Computed values

[HSE06 ΔSCF on r2SCAN geometries] In-Ga-O in the amorphous phase (In:Ga at. ratio 1:5), O atom (neighbours Ga at 1.86 Å (which has 4 O), Ga at 1.93 Å (4 O), Ga at 1.94 Å (4 O); 2.1 Å from the defect) at an O vacancy (charge +2; the missing O was bonded to 3 Ga; nearest metals Ga at 2.0 Å, Ga at 2.2 Å, Ga at 2.3 Å, Ga at 3.2 Å and Ga at 3.9 Å) (remark: not checked against measurements; a learned potential made the glass; without the cell's charged background, about 0.2 eV higher per unit of positive charge): O 1s XPS binding energy shift vs. the mean over O atoms in the defect-free film = 0.94 eV
[harmonic transition-state theory on rev-vdW-DF2] surface decomposition of SiCl3F* to SiCl2F* + Cl* on the Si termination of TiSi2(111) in the C54 phase (remark: this method missed its lab check on barriers): log₁₀ of the forward rate constant k_f (s⁻¹) at 200 °C = 5.0, log₁₀ of the forward rate constant k_f (s⁻¹) at 300 °C = 6.3, log₁₀ of the forward rate constant k_f (s⁻¹) at 400 °C = 7.2, log10(k_rev/s⁻¹) at 300 °C, per site at unit coverages = 0.7, reactive sticking coefficient at 300 °C (log10) = -7.0
[PBE0-D3(BJ)//ωB97X-D3(BJ)] gas-phase reaction RuO4 + Si(NH2)4 → RuO3(NHSi(NH2)3)(OH), second reactant: a molecular model of an amino group; surface modeled: silicon nitride (remark: not checked against measurements; a species has a lower, rearranged form): enthalpy change of the reaction at 298 K = 78.8 kJ/mol
[PBE0-D3(BJ)//ωB97X-D3(BJ)] the gas-phase dissociation InI3 → InI2 + I (remark: not checked against measurements): D_0 = 2.54 eV
[r2SCAN meta-GGA] cubic Cu (space group Fm-3m, #225): bulk modulus B = 162 GPa [experimental value: bulk modulus = 137.8 GPa]
[HSE06 hybrid DFT] Si dangling bond (backed by three C) with P in place of the Si near the interface of SiO2 on the polar faces of 4H-SiC (model 3), Si-face (0001) 4H-SiC under study at interface 1 with SiO2, defect depth 0.7 Å in the 4H-SiC (remark: one site in one model; one charge is only metastable; this method missed its lab check): E(+2/+1) − E_V in terms of the 4H-SiC valence band edge = -0.12 eV
[DFT (PBEsol)] orthorhombic ScSi (space group Cmcm, #63), Sc–vacancy pair on the Si sublattice (remark: the same calculation in r2SCAN missed its lab check on diffusion in compounds): E_m (∥ a) = 3.36 eV, total activation enthalpy of diffusion along [100], ΔH_f + ΔH_m, at stoichiometry and 300 °C = 8.55 eV, migration energy E_m (∥ b) = 3.68 eV, b-axis diffusion activation energy, E_f + E_m, stoichiometric crystal at 300 °C = 8.87 eV, E_m along c = 1.85 eV, Q∥c (formation plus migration), stoichiometric crystal at 300 °C = 7.04 eV
[r2SCAN+rVV10] clean W(110) surface, reaction [C4H10O3P]H* + MoO2Cl2 → [C4H10O3P]MoOCl2(OH)* at a full inhibitor layer of butylphosphonic acid (bound by BuPO3H2 → PC4H10O3* + ½ H2; 5.4 per nm²), 1.48 nm² supercell: Bader partial charge on the reacting H atom in the transition-state structure = 0.61 e, Bader partial charge on the reacting Mo atom in the transition-state structure = 2.21 e
[PBEsol (partly with r2SCAN force constants) + T-matrix and Boltzmann transport] zinc-blende GeSi, selenium-on-germanium substitution (SeGe), ordered model, q = +1, S = 1/2, without phonon-carrier scattering, n_def = 1×10²⁰ cm⁻³ (remark: the same calculation in r2SCAN missed its lab check on dopants that give free carriers; leaves out scattering by the defect's spin or reorientation; from a small supercell, whose images affect the defect strongly; the real, disordered material conducts heat much less well): lattice thermal conductivity reduction at 300 K = 57 %, 1/κ_defective − 1/κ_pristine at 300 K = 12 m K/kW
[HSE06 hybrid DFT] hexagonal La2O3 (space group P-3m1, #164), germanium-on-lanthanum substitution (GeLa), charge-state-specific ground-state geometry (remark: not checked against measurements): minimum eigenvalue of the elastic dipole tensor P(q = -1), electron chemical potential at the VBM (positive for a defect that expands the host) = 2.4 eV, intermediate principal value of the elastic dipole tensor (positive = expansive) for charge state -1, Fermi level at the VBM = 3.4 eV, largest eigenvalue of the defect force-dipole tensor at charge -1, with the Fermi level at the valence band edge (positive when the defect expands the lattice) = 6.4 eV
[r2SCAN meta-GGA] noncentrosymmetric orthorhombic Pca2₁ polymorph of Hf0.5Zr0.5O2, -3% biaxially strained (001) film, disorder represented by a single Hf16Zr16O64 SQS, concerted polarization flip, polar and spacer layers exchanging roles (remark: the same calculation in r2SCAN+rVV10 missed its lab check; real films switch at far lower fields): forward-switching intrinsic E_c, from the steepest gradient of the energy–polarization path = 16.5 MV/cm, backward intrinsic coercive field (maximum-slope estimate from the switching path) = 16.5 MV/cm
[DFT (PBEsol)] rutile cell of 8 TiO2 formula units in which tin replaces 1 of the titanium atoms, (110)-oriented film under 0% biaxial strain, space group C2/m, axes of the ideal rutile cell with a ≤ b, single domain, 0 K, constant strain (remark: the same calculation in r2SCAN+rVV10 missed its lab check; undoped rutile TiO2 comes out much too soft): large-signal ε_r (E ⊥ film plane, ±1 MV/cm) = 178, out-of-plane ΔP at 1 MV/cm = 15.64 μC/cm², energy stored per unit volume at a through-thickness field of 1 MV/cm = 6.53 J/cm³
[HSE06 on r2SCAN+rVV10 geometries] tin-doped HfO2 in the non-polar orthorhombic Pbcn structure, with Sn on 3.12% of cation sites and uncompensated V_O on 3.12% of O sites, no applied stress, one SQS realization with cell contents Hf31SnO62 (remark: not checked against measurements): E_HOMO − E_HOMO(polar Pca2_1 phase), anion-aligned = -0.05 eV, CBM relative to the polar Pca21 phase's CBM, anion-aligned = 0.08 eV
[ωB97M-V without VV10//ωB97X-D3(BJ)] gaseous S(OH)2, name: dihydroxosulfur (remark: not checked against measurements): isotropic static electronic polarizability = 4.85 Å^3
[r2SCAN+rVV10] β-Si3N4(0001) surface terminated with 6.0 NH2 and 6.0 NH per nm², band of the rock of CH3 bonded to Si (mixed with the antisymmetric Si-C stretch of CH3 bonded to Si; the 2nd highest in wavenumber of 3 such; 2 modes per cell) at the reacting site after the step N-H* + SiMe3Cl → N-SiMe3* + HCl, cell area 1.5 nm² (remark: not checked against measurements; the product may have lower forms): IR intensity per cell with the field normal to the surface = 3.4 km/mol
[DFT-LDA] HfO2:Ca (Pca2₁, 3.12% cation-site substitution, 1.56% of O sites vacant for charge balance), single-domain (001) epitaxial film at 0% in-plane biaxial strain, single Hf31CaO63 SQS, 1 ∥ long axis, 3 ∥ polarization defined relative to the fluorite phase (remark: not checked against measurements): elastic constant C11 = 412 GPa, elastic constant C22 = 401 GPa, elastic constant C33 = 395 GPa, elastic constant C23 = 137 GPa, elastic constant C13 = 135 GPa, elastic constant C12 = 168 GPa
[scalar-relativistic r2SCAN] K + Sc system (two neutral atoms in free space), different orbitals for different spins, lowest state found: net unpaired electron count at an internuclear distance of 2 Å = 2, net unpaired electron count at an internuclear distance of 2.2 Å = 2, net unpaired electron count at an internuclear distance of 2.4 Å = 2, net unpaired electron count at an internuclear distance of 2.6 Å = 2, net unpaired electron count at an internuclear distance of 2.8 Å = 2
[rev-vdW-DF2] atomic Cl adsorbed on Mo/Si-terminated tetragonal MoSi2(110): shortest adsorbate-to-substrate Cl–Mo bond distance = 2.38 Å
[r2SCAN ΔSCF on r2SCAN+rVV10 geometries] bare Rh(111), Cl atom (bonded to Ta) of intact adsorbed TaCl5, coverage 1.01 per nm² (remark: not checked against measurements; a charge-transfer final state, so the main line may lie higher): Cl 2p3/2 BE shift (adsorbate-free surface's work function added, ref. Ta-bound Cl in TaCl5 gas, 2.27 Å from its non-H neighbor) = -3.38 eV, final-state (screening) part of the Cl 2p3/2 shift (relative to Cl bonded to Ta in gaseous TaCl5, 2.27 Å from its heavy neighbour, after adding the adsorbate-free surface's work function) = -1.98 eV
[scalar-relativistic PBE0] He + Zr system (two neutral atoms in free space), collision: head-on, energy: CM frame, electronic state: lowest found (remark: not checked against measurements): internuclear separation at closest approach for E = 1000 eV = 0.2558 Å, internuclear separation at closest approach for E = 3000 eV = 0.1445 Å
[HSE06 ΔSCF on r2SCAN geometries] Si-I, oxygen interstitial defect complexed with arsenic on a lattice site (O_i–As_Si), charge +1, atom: Si with 1 O at 1.60 Å, 2 Si at 2.33 Å and 1 As at 2.39 Å, 1.6 Å from the defect (remark: such values missed their lab check; one k-point can split like atoms by about 0.3 eV; the frozen core may make Si's shifts 10 to 20% too large): Si 2p core-level shift relative to the perfect crystal = 1.42 eV
[LAK on r2SCAN geometries] amorphous InGaZnO4 with a low mass density of 5.53 g cm⁻³, Zn atom (bonded to 4 O; 3.45 Å from the defect) at an O vacancy (charge 0; the missing O was bonded to 2 In, 1 Ga and 1 Zn; nearest metals Ga at 1.4 Å, Zn at 1.6 Å, In at 2.5 Å, In at 2.9 Å and Ga at 3.1 Å) (remark: such values missed their lab check; a learned potential made the glass; the sign means little, as η is near 1): nuclear quadrupole coupling constant C_Q of ⁶⁷Zn = 20.4 MHz
[PBEsol on r2SCAN+rVV10 geometries] rutile-type TiO2 with 1 Ga and 1 V substituted on the Ti sublattice per 8-formula-unit cell, minimum-energy configuration among those examined, no residual stress, sp. gr. P1, rutile parent-cell axes (a ≤ b) (remark: not checked against measurements): average gallium Born charge along a = 3.75 e, mean gallium dynamical effective charge along the b axis = 3.49 e, average Born effective charge of Ga along the c axis = 4.56 e, average oxygen Born charge along a = -2.70 e, mean oxygen dynamical effective charge along the b axis = -2.74 e, average Born effective charge of O along the c axis = -3.31 e
[transition-state theory on r2SCAN+rVV10 (no better than guessing on published processes)] clean Cu(111) vs. amorphous SiO2 with 4.1 OH/nm², initial uptake of HfCl4 after the inhibitor benzotriazole (100 Pa; a full layer wherever it stays), p_precursor = 10 Pa (remark: this method missed its lab check on sticking probabilities; first steps on ideal surfaces, not a film's selectivity; one patch of a glass that a learned potential made; the limits are for a further step that takes 1 s or no time; the slab has a lower form; this approach missed its lab check on selectivity; uptake on Cu(111) is rough; uptake on SiO2 may be too low): lower limit of log10 r_uptake(Cu(111)) − log10 r_uptake(SiO2) at 150 °C = -39.0, lower limit of log10 r_uptake(Cu(111)) − log10 r_uptake(SiO2) at 250 °C = -32.9, lower limit of log10 r_uptake(Cu(111)) − log10 r_uptake(SiO2) at 350 °C = -29.6, upper limit of log10(R_Cu(111)/R_SiO2) for uptake at 150 °C = -26.6, upper limit of log10(R_Cu(111)/R_SiO2) for uptake at 250 °C = -20.5, upper limit of log10(R_Cu(111)/R_SiO2) for uptake at 350 °C = -17.2